First-principles data

| Crystal | Symmetry | Method | Formation energy [eV per atom] | measured |
|---|---|---|---|---|
| calcium aluminum silicide (Ca2AlSi) | Amm2 | PET-MAD-S 1.6 (machine-learned potential) | -0.46 | - |
| ordered Ga2Se0.5S2.5 | Cm | MACE-MPA-0+D3(BJ) (machine-learned potential) | -0.69 | - |
| strontium gold oxide (SrAu2O2) | I4_1/amd | BEEF-vdW | -1.18 | - |
| zinc-blende gallium(III) arsenide | F-43m | PBEsol | -0.32 | formation enthalpy -17 kcal/mol, or -0.369 eV/atom (298 K) |
| Cs2SnCl5Br | I4mm | SCAN | -1.75 | - |
| Ag2AuIn intermetallic | P4/mmm | PBEsol | -0.11 | - |
| Cu2Al2SeS3 | C2 | optB88-vdW | -0.95 | - |
| Ga2Se2Te | I4_1md | PBEsol | -0.47 | - |